Computed values

Formula & Space group & Functional & Length of lattice vector a [angstrom] & Unit cell dimension c [angstrom] & Mass density [g/cm^3] & Mean nearest-neighbour distance [angstrom] \\
\hline
MgCs$_{2}$I$_{4}$ & I4/mmm & r²SCAN & 5.879 & 18.95 & 4.046 & 3.204 \\